DFT results

formula & symmetry & functional & result & expt. \\
\hline
Ba6RuTe2 & #225 & r2SCAN+rVV10 & volume 39 Å³ per atom & - \\
high-temperature monoclinic bismuth(III) phosphate & - & r2SCAN+D4 & formation energy -2.1 eV per atom & BiPO4 (monoclinic, P21/c): formation enthalpy = -1173 kJ/mol \\
PdSiS & Pca21 & r2SCAN+rVV10 & magnetic moment 0.0 μB per atom & - \\
tantalum ditelluride & #12 & r2SCAN+D4 & formation energy -0.4 eV per atom & - \\